Simulation summary

formula & space group & case & theory & remark & result \\
\hline
Co1 Ru5 W2 & #38 & - & DFT-r2SCAN & - & density of states within about 0.4 eV of the Fermi level 0.881 states/eV per atom \\
La2 Pd6 Sn1 & #147 & neutral palladium self-interstitial, simulation box of 27 atoms & DFT-r2SCAN & doubtful: the average over energy may be far from the value at the Fermi level itself, and can even change the other way & density of states within about 0.4 eV of the Fermi level 0.466 states/eV per atom \\
Hf5NbIn2 & C2/m & Mg substituting for In, 1 in 8 & DFT-PBEsol & doubtful: it relaxed to a cell whose proportions differ from the given one's by over 8% & density of states within about 0.4 eV of the Fermi level 0.929 states/eV per atom \\
Al5 Ru6 Ti1 & #139 & neutral aluminum vacancy defect (site 2 of 3), simulation box of 24 atoms & DFT-r2SCAN & doubtful & density of states within about 0.4 eV of the Fermi level 0.804 states/eV per atom \\
MgRu6As4 & P-6m2 & Au substituting for Ru (4-fold site), 1 in 18 & vdW-DF-cx & - & density of states within about 0.4 eV of the Fermi level 0.609 states/eV per atom \\
Co2 Ir1 Rh1 & #119 & - & DFT-r2SCAN & - & density of states within about 0.4 eV of the Fermi level 1.113 states/eV per atom; spin polarisation near the Fermi level -14.72 %; largest spin moment on one atom 1.980 μB \\
C3 Si1 Ta3 Ti1 & #8 & neutral carbon vacancy defect (next to 3 Ta and 2 Ti), simulation box of 24 atoms & DFT-PBEsol & - & density of states within about 0.4 eV of the Fermi level 0.384 states/eV per atom \\
kingstonite (Rh3S4) & - & neutral sulfur vacancy defect (site 1 of 4), simulation box of 42 atoms & DFT-r2SCAN & - & density of states within about 0.4 eV of the Fermi level 0.283 states/eV per atom \\
La5Pd2Al & Fmmm & In substituting for Al, 1 in 4 & HSE12s & - & density of states within about 0.4 eV of the Fermi level 0.961 states/eV per atom \\
Cu2 O1 Ti4 & #227 & nickel replacing copper, 1 out of 8 & DFT-HSE06 & - & density of states within about 0.4 eV of the Fermi level 0.320 states/eV per atom; spin polarisation near the Fermi level -9.85 %; net spin moment of the cell 10.37 μB; largest spin moment on one atom 0.503 μB \\
C10 Hf1 Ta4 Ti3 V2 & #6 & - & DFT-HSE06 & - & density of states within about 0.4 eV of the Fermi level 0.252 states/eV per atom; energy of mixing from Ti2VTa2C5 and Hf2VTa2C5 in the R3m structure 9.017 meV/atom \\
TiSn2PtSe8 & P1 & - & GAM & - & density of states within about 0.4 eV of the Fermi level 0.338 states/eV per atom \\